Crystal	Symmetry	System	Functional	Remark	Result
orthorhombic Cu2Co5Ru	Immm, No. 71	-	PBEsol	-	formation energy 0.19 eV per atom
tetragonal RhCaSiN	P4/nmm, No. 129	Vac_Si^× defect, 32-atom cell, from the pure elements	optPBE-vdW	doubtful: it includes the strain energy of another functional's geometry	formation energy 4.89 eV